Formula & Case & Theory & Remark & Result \\
\hline
pristine Ru(0001) & Cl atom (in AlCl2; bonded to Al, and to Ru of the surface) of reacted AlCl3 (split into AlCl2 (on Ru) and Cl (on Ru)), coverage 0.99 per nm² & r2SCAN ΔSCF on r2SCAN+rVV10 geometries & its lab check passed, but had no case like this; other products may be lower & core-level Cl 2p3/2 binding energy (from the Fermi level, calibrated to one measured line) 198.53 eV \\
unpassivated silicon (100) in the p(2×2) tilted-dimer structure & Cl atom (in ClMoO2; bonded to Mo) of the adsorbed product of the step MoO2Cl2 → MoO2Cl* + Cl*, coverage 0.85 per nm² & PBEsol ΔSCF on r2SCAN+rVV10 geometries & its lab check passed, but had no case like this; the product may have lower forms; less sure, as electrons probably drifted into a level that the hole pulls down & core-level Cl 2p3/2 binding energy (from the vacuum level of the adsorbate-free surface, calibrated to one measured line) 203.79 eV \\
amorphous SiO$_{2}$ with a surface OH density of 4.1 nm⁻² & Cl atom (in ClHHfO; bonded to Hf; accepting an H bond from O) of the adsorbed product of the step (O)2HfCl2* + H2O → (O)2HfCl(OH)* + HCl (earlier: HfCl4 binds at O-H and loses Cl as HCl, then the grafted group loses Cl as HCl to another O-H), coverage 0.69 per nm² & r2SCAN ΔSCF on r2SCAN+rVV10 geometries & its lab check passed, but had no case like this; one small patch, and a learned potential made the glass; the surface is metastable, as it has a lower form; the product may have lower forms & core-level Cl 2p3/2 binding energy (from the vacuum level of the adsorbate-free surface, calibrated to one measured line) 205.05 eV \\